* Sc3AlGaN5 (Cmcm): r²SCAN mean distance from Al to its 6 nearest neighbours 2.151 Å
* silver subfluoride (Ag2F) (P-3m1): GGA-PBEsol density of states within about 0.2 eV of the Fermi level 0.124 states/eV per atom
* IrCuAl4 (I422), (100) surface, 9.1 Å film: MACE-MPA-0 (machine-learned potential) surface energy 1.55 J/m²
* Ru2RhCoAl4 (P4/mmm): GGA-PBE bulk modulus 196 GPa